EAM (force field) predicts that Fe₃Co₅ (Pmm2) (-0.75% uniaxial deformation along [001]) has a ΔE vs. the undeformed cell of 0.344 meV per atom and a uniaxial tensile stress (negative in compression) of -1.227 GPa.
DFT-LDA gives GaBPSb (P3m1) ((101̄0)-plane biaxial strain: -1.6%) a ΔE vs. the undeformed cell of 7.370 meV per atom and a mean in-plane normal stress in the tension-positive convention of -4.034 GPa.
vdW-DF2 predicts that rock-salt LaSb (Fm3̄m) ((001)-plane biaxial strain: +1%) has a ΔE vs. the undeformed cell of 2.814 meV per atom and a mean in-plane normal stress in the tension-positive convention of 1.092 GPa.
GGA-PBEsol predicts that GaAl2As3 (P3m1) (-1.2% biaxial strain in the (0001) plane) has a ΔE vs. the undeformed cell of 3.377 meV per atom and a mean in-plane normal stress in the tension-positive convention of -1.982 GPa.
PET-OMAD-S (machine-learned potential) predicts that ordered Ta₀.₂₅Nb₀.₇₅P (Pm) (-0.5% uniaxial deformation along [001]) has a ΔE vs. the undeformed cell of 0.253 meV per atom and a uniaxial tensile stress (negative in compression) of -0.942 GPa.
GGA-PBEsol predicts that LaLuO₃ (P3m1) ((0001)-plane biaxial strain: -0.8%) has a ΔE vs. the undeformed cell of 1.705 meV per atom and a mean in-plane normal stress in the tension-positive convention of -2.290 GPa.
BLYP gives In₃P₂Sb (Imm2) (+4.5% shear, axes [010] and [100]) a ΔE vs. the undeformed cell of 3.409 meV per atom and a shear stress of 0.764 GPa.
GGA-PBEsol gives AgAlTe2 (Pm) (-1.5% uniaxial strain along [100]) a ΔE vs. the undeformed cell of 0.341 meV per atom and a uniaxial tensile stress (negative in compression) of -0.332 GPa.
GGA-PBE predicts that ordered CoGe₀.₂₅Si₀.₇₅ (R3) ((0001)-plane biaxial strain: -2.25%) has a ΔE vs. the undeformed cell of 14.35 meV per atom and a mean in-plane normal stress in the tension-positive convention of -9.098 GPa.
PET-OMat-S (machine-learned potential) gives PtNiCu₃ (R3m) ((0001)-plane biaxial strain: +2%) a ΔE vs. the undeformed cell of 9.695 meV per atom and a mean in-plane normal stress in the tension-positive convention of 5.848 GPa.
MACE-MPA-0+D3(BJ) (machine-learned potential) predicts that PtS₂ (P3̄m1) (biaxially strained by +2% in the (0001) plane, cell otherwise fixed) (remark: doubtful: it relaxed to a cell whose proportions differ from the given one's by over 8%) has a ΔE vs. the undeformed cell of 11.36 meV per atom and a mean in-plane normal stress in the tension-positive convention of 4.735 GPa.
PET-MAD-S 1.6+D3(BJ) (machine-learned potential) predicts that ordered Zr₀.₅Ti₀.₅O₂ (C2/m) ((001)-plane biaxial strain: -1%) has a ΔE vs. the undeformed cell of 1.978 meV per atom and a mean in-plane normal stress in the tension-positive convention of -2.432 GPa.
SevenNet-0 (machine-learned potential) gives rock-salt SnTe (Fm3̄m) ((001)-plane biaxial strain: -3%) a ΔE vs. the undeformed cell of 22.96 meV per atom and a mean in-plane normal stress in the tension-positive convention of -3.805 GPa.
MACE-MPA-0 (machine-learned potential) predicts that La3FeAl2O9 (Cmmm) (+1.5% biaxial strain in the (001) plane) has a ΔE vs. the undeformed cell of 5.089 meV per atom and a mean in-plane normal stress in the tension-positive convention of 4.625 GPa.
PET-OMat-S (machine-learned potential) gives wurtzite GaN ((0001)-plane biaxial strain: -1.5%) a ΔE vs. the undeformed cell of 6.943 meV per atom and a mean in-plane normal stress in the tension-positive convention of -6.389 GPa.
GFN1-xTB (tight binding) predicts that rutile TiO₂ ((001)-plane biaxial strain: +0.5%) has a ΔE vs. the undeformed cell of 0.332 meV per atom and a mean in-plane normal stress in the tension-positive convention of 1.137 GPa.
GGA-PBEsol gives GeSi₂O₆ (C2) ((001)-plane biaxial strain: -2%) a ΔE vs. the undeformed cell of 3.135 meV per atom and a mean in-plane normal stress in the tension-positive convention of -1.606 GPa.
PET-MAD-S 1.6 (machine-learned potential) predicts that BaSrF₂Cl₂ (Imma) (-0.5% uniaxial deformation along [010]) has a ΔE vs. the undeformed cell of 0.095 meV per atom and a uniaxial tensile stress (negative in compression) of -0.284 GPa.
MACE-MPA-0 (machine-learned potential) gives ordered InSb₀.₂₅As₀.₇₅ (P4̄3m) (+3.38% shear, axes [110] and [001]) a ΔE vs. the undeformed cell of 3.073 meV per atom and a shear stress of 0.932 GPa.
EAM (force field) gives Mo4Ag (Fmmm) (+3% uniaxial strain along [010], other dimensions held) a ΔE vs. the undeformed cell of 14.08 meV per atom and a uniaxial tensile stress (negative in compression) of 9.110 GPa.
MACE-MPA-0 (machine-learned potential) gives CuAgInSn (P3m1) ((101̄0)-plane biaxial strain: +1%) a ΔE vs. the undeformed cell of 0.908 meV per atom and a mean in-plane normal stress in the tension-positive convention of 0.631 GPa.
DFT-LDA predicts that CdZnW₂O₈ (P2) (-3% uniaxial deformation along [010]) has a ΔE vs. the undeformed cell of 4.295 meV per atom and a uniaxial tensile stress (negative in compression) of -3.881 GPa.
DFT-LDA predicts that ordered HgSe₀.₄Te₀.₆ (C2) ((001)-plane biaxial strain: +3%) has a ΔE vs. the undeformed cell of 7.965 meV per atom and a mean in-plane normal stress in the tension-positive convention of 1.448 GPa.
GGA-PBE predicts that TaW₃GeSi₇ (Cm) (+4.5% strain along the [010] axis, no transverse cell relaxation) has a ΔE vs. the undeformed cell of 27.53 meV per atom and a uniaxial tensile stress (negative in compression) of 13.55 GPa.